{"compound": "InSe4Ta", "space_group": "#13", "method": "HISS+SOC", "remark": "doubtful", "calculated minimum direct band gap [eV]": 0.583}
{"compound": "Au2GeSiS4", "space_group": "Fmm2", "method": "HISS+SOC", "calculated minimum direct band gap [eV]": 2.126}
{"compound": "Cs2Ga2BiAsO", "space_group": "Cm", "method": "HSE06", "crystal density [g cm⁻³]": 5.557, "average nearest-neighbor distance ⟨d_NN⟩ [Å]": 2.511, "unit-cell edge length a [Å]": 12.64, "cell parameter along the b axis [Å]": 4.337, "lattice parameter c [Å]": 8.901, "angle between the a and c axes of the conventional cell [deg]": 120.2}
{"compound": "AgAuBaTe2", "space_group": "#67", "method": "B1WC", "calculated band gap E_g [eV]": 1.3}
{"compound": "ferroelectric lithium metatantalate", "space_group": "#161", "system": "-1.6% biaxial strain parallel to (10-10)", "method": "r2SCAN", "total (electronic + ionic) dielectric constant": 36, "expt.": "unstrained LiTaO3 (R3c): static permittivity = 43 (300 K, at 1 MHz)"}
{"compound": "AlAs4Ga5Sb2", "space_group": "#25", "method": "HSE06", "m_e* [m₀]": 0.07}
{"compound": "As2Mg2Sr", "space_group": "#139", "method": "BEEF-vdW", "lowest Γ-point phonon frequency excluding acoustic modes (imaginary reported as negative) [1/cm]": 44.22}
{"compound": "Zn6S5O", "space_group": "Pm", "method": "r2SCAN+D4", "remark": "doubtful: it includes the strain energy of another functional's geometry", "formation energy [eV/atom]": -1.1}
{"compound": "Nb3Ni", "space_group": "#223", "method": "r2SCAN", "calculated band gap E_g [eV]": 0.0}
{"compound": "Ca2MoO5", "space_group": "#5", "system": "at a pressure of 6 GPa", "method": "HSE06", "maximum first-shell bond length around calcium [Å]": 2.560, "ΔV/V [%]": -6.650}
{"compound": "CdHgSeTe", "space_group": "#160", "method": "HSE12", "calculated minimum direct band gap [eV]": 0.436}
{"compound": "C4Mn2MoSi", "space_group": "#156", "method": "LDA", "remark": "doubtful: it includes the strain energy of another functional's geometry", "formation energy [eV/atom]": 0.4}